DFT results

- gaseous AsCl, name: arsenic monochloride: ωB97M-V//ωB97X-D3(BJ) As 4p character of the excess-electron orbital in the relaxed anion 92 %, Cl 3p character of the excess-electron orbital in the relaxed anion 6 %, root-mean-square (RMS) radius of the orbital occupied by the extra electron in the geometry-optimized anion 1.8 Å
- gaseous AsH2(OiPr), name: isopropoxyarsine: ωB97M-V//ωB97X-D3(BJ) (remark: the ion is at best metastable) As 4p character of the excess-electron orbital in the relaxed anion 68 %, O 2p character of the excess-electron orbital in the relaxed anion 18 %, fraction of the relaxed anion's excess-electron orbital outside the occupied free-atom shells 7 %, root-mean-square (RMS) radius of the orbital occupied by the extra electron in the geometry-optimized anion 2.2 Å
- gaseous AsFCl2, name: dichlorofluoroarsine: ωB97M-V//ωB97X-D3(BJ) As 4p character of the excess-electron orbital in the relaxed anion 74 %, Cl 3p character of the excess-electron orbital in the relaxed anion 18 %, F 2p character of the excess-electron orbital in the relaxed anion 6 %, root-mean-square (RMS) radius of the orbital occupied by the extra electron in the geometry-optimized anion 1.8 Å
- gaseous AsH(NH2), name: amidohydridoarsenic: ωB97M-V//ωB97X-D3(BJ) As 4p character of the excess-electron orbital in the relaxed anion 97 %, root-mean-square (RMS) radius of the orbital occupied by the extra electron in the geometry-optimized anion 1.8 Å